According to r2SCAN meta-GGA, B2 TiCo (Pm-3m) has a DOS(EF) of 0.58 per eV per atom.
According to r2SCAN meta-GGA, hexagonal Al3Hf4C6 (P63/mmc, #194) has a T_vis of a 10 nm film of 47 %, a width of the photon-energy range with hyperbolic dispersion of 0.63 eV and a mean imaginary dielectric constant ε₂ due to interband transitions at wavelengths of 800 to 2500 nm of 7.8.
At the r2SCAN meta-GGA level, orthorhombic AgLa (Pnma, #62) shows an average QTAIM atomic volume of La of 27.0 Å^3 and an average QTAIM atomic volume of Ag of 30.4 Å^3.
At the r2SCAN meta-GGA level, tetragonal Cu4BaAs3 (P4/mmm, #123) shows a volume per atom of 19 Å³ per atom.
According to r²SCAN+U, YCu3(OH)6Cl3 (P-3m1) has a calculated lowest direct bandgap of 2.39 eV.
According to HSE06 hybrid DFT, monoclinic Al4Y2Sr6O15 (C2, #5) has a calculated lowest direct bandgap of 5.81 eV and a calculated band-gap energy (incl. SOC) of 5.72 eV.
According to r²SCAN+U, monoclinic PuBO3 (P21/m, #11) has an E_f of -3.2 eV/atom.
According to r²SCAN+U, monoclinic Ti4LaCa3O12 (Pm, #6) has a net magnetic moment μ of 0.1 μB per atom.
At the r2SCAN meta-GGA level, tetragonal InNi2FeN (P4/mmm, #123) shows a relative change in magnetic moment per unit volumetric strain, (dM/M)/(dV/V) of 1.03 and a B of 186 GPa.
According to r2SCAN meta-GGA, orthorhombic Cu4La3Si4 (Immm, #71) has an electric field gradient (EFG) Vzz at copper nuclei of -2.28 ×10²¹ V/m², a ηQ(Cu) of 0.39, a size of the Cu NMR quadrupolar coupling CQ of 12.1 MHz and a max. NQR freq. (Cu) of 6.21 MHz.
At the r2SCAN meta-GGA level, Sm2Hf2O5S2 (I4/mmm) shows an effective mass of holes in the a–b plane of 0.49 m0.
At the r2SCAN meta-GGA level, trigonal PdNaTeO6 (P-31c, #163) shows a volume per atom of 13 Å³ per atom.
At the r²SCAN+rVV10 level, trigonal IrCdNaCl6 (P-31c, #163) shows an electric field gradient (EFG) Vzz at chlorine nuclei of 17.3 ×10²¹ V/m², a ηQ(Cl) of 0.76, a size of the Cl NMR quadrupolar coupling CQ of 34.1 MHz and a max. NQR freq. (Cl) of 18.6 MHz.
According to r2SCAN meta-GGA, ScO (Fm-3m) has an unscreened Drude plasma energy of 7.74 eV, a lowest plasmon energy of 4.16 eV, an energy width of the transparent range above the plasmon of 2.75 eV, a localized surface plasmon resonance quality factor −ε1/ε2 at 633 nm of 6.4, a solar absorptance of an opaque sample of 9 % and a T_vis of a 10 nm film of 67 %.
According to r2SCAN meta-GGA, Sr3AgSbO6 (R-3c) has a rate of change of the band gap with pressure of 32.2 meV/GPa, a calculated bandgap volume deformation potential αV of -3.29 eV, a calculated aV (lowest direct gap) of -3.52 eV and a B of 102 GPa.
According to r2SCAN meta-GGA, orthorhombic AlGa2RuSc3Ge2 (Amm2, #38) (remark: metallic, and in good metals electrons carry most of the heat) has a ratio of bulk to shear moduli (K/G) of 1.51, a longitudinal sound velocity of 5.97 km/s, a shear sound velocity of 3.54 km/s, an average speed of sound of 3.92 km/s, a characteristic Debye temperature Θ of 450 K and a κ_min of 1.1 W/m-K.